Calculated properties

Task: estimate the G0W0@ωB97X-D3(BJ)//ωB97X-D3(BJ) result for gaseous Ta(NMe2)2 (name: bis(dimethylamido)tantalum) (remark: not checked against measurements).
Answer: vertical ionization energy from occupied level 7 (counted from the HOMO, degenerate levels as one) 11.7 eV, vertical ionization energy from occupied level 8 (counted from the HOMO, degenerate levels as one) 13.3 eV, vertical ionization energy from occupied level 9 (counted from the HOMO, degenerate levels as one) 14.0 eV, vertical ionization energy from occupied level 10 (counted from the HOMO, degenerate levels as one) 15.3 eV, vertical ionization energy from occupied level 11 (counted from the HOMO, degenerate levels as one) 15.6 eV and vertical ionization energy from occupied level 12 (counted from the HOMO, degenerate levels as one) 15.6 eV

Task: estimate the G0W0@ωB97X-D3(BJ)//ωB97X-D3(BJ) result for gaseous BiF4 (name: bismuth tetrafluoride) (remark: not checked against measurements).
Answer: vertical ionization energy from occupied level 7 (counted from the HOMO, degenerate levels as one) 21.8 eV, vertical ionization energy from occupied level 8 (counted from the HOMO, degenerate levels as one) 35.9 eV and vertical ionization energy from occupied level 9 (counted from the HOMO, degenerate levels as one) 36.6 eV

Task: estimate the G0W0@ωB97X-D3(BJ)//ωB97X-D3(BJ) result for gaseous SiF2Br (name: bromodifluorosilyl radical) (remark: not checked against measurements).
Answer: vertical ionization energy from occupied level 7 (counted from the HOMO, degenerate levels as one) 16.5 eV, vertical ionization energy from occupied level 8 (counted from the HOMO, degenerate levels as one) 17.1 eV, vertical ionization energy from occupied level 9 (counted from the HOMO, degenerate levels as one) 17.3 eV, vertical ionization energy from occupied level 10 (counted from the HOMO, degenerate levels as one) 18.1 eV, vertical ionization energy from occupied level 11 (counted from the HOMO, degenerate levels as one) 19.8 eV and vertical ionization energy from occupied level 12 (counted from the HOMO, degenerate levels as one) 25.1 eV

Task: estimate the G0W0@ωB97X-D3(BJ)//ωB97X-D3(BJ) result for gaseous Ta(vinyl)Cl4 (name: tetrachloro(vinyl)tantalum) (remark: not checked against measurements).
Answer: vertical ionization energy from occupied level 7 (counted from the HOMO, degenerate levels as one) 13.2 eV, vertical ionization energy from occupied level 8 (counted from the HOMO, degenerate levels as one) 13.7 eV, vertical ionization energy from occupied level 9 (counted from the HOMO, degenerate levels as one) 13.7 eV, vertical ionization energy from occupied level 10 (counted from the HOMO, degenerate levels as one) 14.2 eV, vertical ionization energy from occupied level 11 (counted from the HOMO, degenerate levels as one) 14.5 eV and vertical ionization energy from occupied level 12 (counted from the HOMO, degenerate levels as one) 14.9 eV